DFT results

Cd3ZnS2Te2 (space group Pm), As substituting for S (next to 4 Cd), 1 in 8
functional: HSE06
calculated widest gap near the Fermi level: 1.408 eV
calculated gap between filled and empty levels: 0.000 eV

intermetallic Nb3FeNi (space group Fmmm, no. 69)
functional: r2SCAN
formation energy: 0.14 eV/atom

lithium tantalum ruthenium silicide LiTaRuSi (space group F-43m, no. 216)
functional: vdW-DF-cx
hole mass (harmonic mean over directions): 0.618 m_e

HfZrS3Se (space group C2/m), sheet, 5 layers
functional: WC
calculated band gap: 0.67 eV